Task: estimate the MS2 result for HfO2 (space group Pa-3).
Answer: effective mass of electrons 0.66 mₑ

Task: estimate the PBEsol+U result for Ba2NiO4 (space group Fd-3m).
Answer: maximum local spin moment 2.026 μ_B

Task: estimate the SevenNet-0 (machine-learned potential) result for Sn7S3SeTe3 (space group R3m).
Answer: elastic stiffness constant C44 16.20 GPa, VRH Poisson's ratio 0.331, longitudinal sound velocity v_l (polycrystalline) 2.955 km/s, transverse acoustic velocity v_T in polycrystalline form 1.484 km/s and θ_D from the mean sound velocity 161.1 K

Task: estimate the HSEsol result for C4H6O2 (space group Fdd2).
Answer: computed energy band gap 6.15 eV